Simulation summary

r2SCAN gives CsUO3Cl [P21/m] (at 300 K) a frequency ω at which the normalized cumulative κ$_{L}$ reaches 50% of 50 1/cm and a frequency ω at which the normalized cumulative κ$_{L}$ reaches 90% of 480 1/cm.